cubic Cu (Fm-3m) (under a constant hydrostatic pressure of 8 GPa, in tension along [100], other stresses relaxed, stress and strain counted from the hydrostatic state) was studied in r2SCAN meta-GGA (remark: past the first instability in r2SCAN), where its distance between the Cu-Cu neighbours that the load stretches most (at 10% tensile strain) equals 2.578 Å, its distance between the Cu-Cu neighbours that the load stretches most (at 12.5% tensile strain) equals 2.605 Å, its distance between the Cu-Cu neighbours that the load stretches most (at 15% tensile strain) equals 2.633 Å, its distance between the Cu-Cu neighbours that the load stretches most (at 17.5% tensile strain) equals 2.662 Å, its distance between the Cu-Cu neighbours that the load stretches most (at 20% tensile strain) equals 2.692 Å and its distance between the Cu-Cu neighbours that the load stretches most (at 22.5% tensile strain) equals 2.723 Å.